Simulation summary

[ωB97M-V//ωB97X-D3(BJ)] gaseous OsMe4, name: tetramethylosmium: Os 5d share of the orbital emptied by vertical ionization = 87 %, H 1s share of the orbital emptied by vertical ionization = 11 %, root-mean-square radius of the orbital emptied by vertical ionization = 1.4 Å
[ωB97M-V//ωB97X-D3(BJ)] gaseous OsOCl, name: chlorooxoosmium: Os 5d share of the orbital emptied by vertical ionization = 93 %, Cl 3p share of the orbital emptied by vertical ionization = 6 %, root-mean-square radius of the orbital emptied by vertical ionization = 1.2 Å